Crystal & System & Theory & Remark & Indium-115 quadrupole coupling constant eQV_zz/h [MHz] \\
\hline
c-indium oxide & defect pair of a N-for-O substitution and a Ga-for-In substitution, charge 0, spin 1/2, on the In site with 6 O at a mean 2.19 Å, about C1 symmetry, nucleus: In with 5 O at 2.15 to 2.23 Å and 1 N at 2.18 Å, 2.18 Å from the atom with the most spin & r2SCAN on HSE06 geometries & the sign means little, as η is near 1 & 132 \\